Q: What does HISS give for F(i)–Sc(Ga) in wurtzite gallium(III) nitride [P63mc, hexagonal] (net spin 0 μB at charge +1 and 1 μB at charge 0) (remark: the same atoms are lower as another defect; a lower electronic state was found; one charge is never the lowest (negative U); such values missed their lab check)?
A: The E(q = +1, Req of q = 0) − E(q = +1, Req of q = +1) is 2.05 eV.

Q: What does HISS give for V(O)–C(Al) in alpha-aluminum oxide [R-3c, rhombohedral] (net spin 1 μB at charge +2 and 0 μB at charge +1) (remark: one charge is never the lowest (negative U); a lower electronic state was found; such values missed their lab check)?
A: The E(q = +2, Req of q = +1) − E(q = +2, Req of q = +2) is 2.74 eV and the E(q = +1, Req of q = +2) − E(q = +1, Req of q = +1) is 3.50 eV.

Q: What does HISS give for Cl on C's site in 3C-SiC [F-43m] (net spin 0 μB at charge +3 and 1 μB at charge +2) (remark: such values missed their lab check)?
A: The E(q = +3, Req of q = +2) − E(q = +3, Req of q = +3) is 0.14 eV, the Huang–Rhys S of the final charge state +3 after a vertical transition at the geometry of charge state +2 is 1.5, the effective phonon energy at charge +3, +3/+2 configuration coordinate is 73 meV, the E(q = +2, Req of q = +3) − E(q = +2, Req of q = +2) is 0.13 eV, the Huang–Rhys S of the final charge state +2 after a vertical transition at the geometry of charge state +3 is 1.4 and the effective phonon energy at charge +2, +3/+2 configuration coordinate is 71 meV.

Task: estimate the DFT-HSE06 result for Zr on Si's site next to Zr on Si's site in alpha-quartz SiO2 [P3221] (net spin 0 μB at charge 0 and 1 μB at charge -1, in a metastable form at charge -1) (remark: the same atoms are lower as another defect; the pair isn't bound at some charges; from an extrapolated curve; such values missed their lab check).
Answer: E(q = -1, Req of q = 0) − E(q = -1, Req of q = -1) 1.08 eV

Q: What does DFT-HSE06 give for Sn(Si)–Au(Si) in diamond cubic silicon [Fd-3m, cubic] (net spin 2 μB at charge +1 and 1 μB at charge 0) (remark: the spin is unsure; such values missed their lab check)?
A: The E(q = +1, Req of q = 0) − E(q = +1, Req of q = +1) is 0.15 eV, the Huang–Rhys S of the final charge state +1 after a vertical transition at the geometry of charge state 0 is 9.5, the effective phonon energy at charge +1, +1/0 configuration coordinate is 15 meV, the E(q = 0, Req of q = +1) − E(q = 0, Req of q = 0) is 0.15 eV, the Huang–Rhys S of the final charge state 0 after a vertical transition at the geometry of charge state +1 is 9.7 and the effective phonon energy at charge 0, +1/0 configuration coordinate is 15 meV.

Q: What does DFT-HSE06 give for vanadium (V, which isn't a vacancy) on Ga's site in beta-Ga2O3 [C2/m] (on the Ga site with 6 O neighbours at a mean 2.00 Å, net spin 0 μB at charge +2 and 1 μB at charge +1, in a metastable form at charge +2) (remark: such values missed their lab check)?
A: The E(q = +2, Req of q = +1) − E(q = +2, Req of q = +2) is 1.08 eV, the Huang–Rhys S of the final charge state +2 after a vertical transition at the geometry of charge state +1 is 29, the effective phonon energy at charge +2, +2/+1 configuration coordinate is 32 meV, the E(q = +1, Req of q = +2) − E(q = +1, Req of q = +1) is 1.25 eV, the Huang–Rhys S of the final charge state +1 after a vertical transition at the geometry of charge state +2 is 34 and the effective phonon energy at charge +1, +2/+1 configuration coordinate is 32 meV.

Q: What does DD-r2SCAN give for V(O)–Ti(In) in bixbyite indium(III) oxide (on the In site with 6 O neighbours at a mean 2.19 Å, net spin 1 μB at charge +2 and 0 μB at charge +1, in a metastable form at charge +1) (remark: a lower state was found; one charge is never the lowest (negative U); the pair isn't bound at some charges; from an extrapolated curve; such values missed their lab check)?
A: The E(q = +1, Req of q = +2) − E(q = +1, Req of q = +1) is 0.50 eV and the Huang–Rhys S of the final charge state +1 after a vertical transition at the geometry of charge state +2 is 21.

Task: estimate the DFT-r2SCAN result for the point defect Cu(Ga) in zinc-blende gallium(III) phosphide [F-43m, cubic] (net spin 2 μB at charge 0 and 1 μB at charge -1) (remark: such values missed their lab check).
Answer: E(q = 0, Req of q = -1) − E(q = 0, Req of q = 0) 0.07 eV, Huang–Rhys S of the final charge state 0 after a vertical transition at the geometry of charge state -1 3.6, effective phonon energy at charge 0, 0/-1 configuration coordinate 16 meV, E(q = -1, Req of q = 0) − E(q = -1, Req of q = -1) 0.08 eV, Huang–Rhys S of the final charge state -1 after a vertical transition at the geometry of charge state 0 3.9 and effective phonon energy at charge -1, 0/-1 configuration coordinate 17 meV